Computed values

LAK on r2SCAN geometries run on hydrogen-doped TiO2 in the anatase (I41/amd) structure (H on 3.12% of O sites, 1.8×10²¹ H atoms per cm³), non-SOC calculation, ordered array of neutral impurities, host at its undoped r2SCAN lattice constants (remark: not checked against measurements) finished: band velocity at the Fermi surface normalized to the undoped band's (corrected for the dopant array's band folding) = 0.86, retained spectral weight (unfolded band, Fermi surface) = 93 %, H character of the band at the Fermi surface = 0.0 %, projected weight of the undoped band on the atom to be replaced, at the Fermi surface = 0.1 %
RPBE//r2SCAN+rVV10 run on amorphous SiO2 surface with 1.4 free OH/nm², etch step (*O)SiF3 + HF(g) + H2O(g) → *OH + H2O(g) + SiF4(g) (HF breaking the last Si-O back bond, with H2O as the proton's relay; once the site has reacted with 2 HF), Si center with bond distances of 1.56, 1.57 and 1.58 Å to F and 1.59 Å to O before reaction, 1.59 Å bond cleaved, 1.45 nm² simulation cell (remark: not checked against measurements; one patch of a glass that a learned potential made; one site of one small amorphous model; the surface is metastable, as it has a lower form) finished: co-adsorption energy of the two reactant molecules (negative if bound) = -0.40 eV, ΔE (separated reactants → separated products) = -0.45 eV, final-state energy relative to the separated reactants (products still adsorbed) = -0.40 eV, combined desorption energy of the two volatile products = -0.05 eV